Calculated properties

wurtzite GaN (P63mc), Cd(Ga)–V(N) complex, charge +1, spin 1/2, about Cs symmetry, nucleus: Ga with 4 N at 1.89 to 1.96 Å, 3.18 Å from the atom with the most spin; r2SCAN on HSE06 geometries (remark: this charge is never the stable one; the sign means little, as η is near 1); e²qQ/h for ⁶⁹Ga -13.4 MHz
beta-Ga2O3, Be(Ga)–S(O) complex, charge 0, spin 1/2, on the Ga site with 4 O at a mean 1.84 Å and the O site with 3 Ga at a mean 1.91 Å, about Cs symmetry, nucleus: Ga with 4 O at 1.83 to 1.87 Å, 3.25 Å from the atom with the most spin, mean of 2 alike; r2SCAN on HSE06 geometries (remark: this charge is never the stable one); e²qQ/h for ⁶⁹Ga 15.6 MHz; site spin magnetisation (Voronoi-cell integration) 0.000 electrons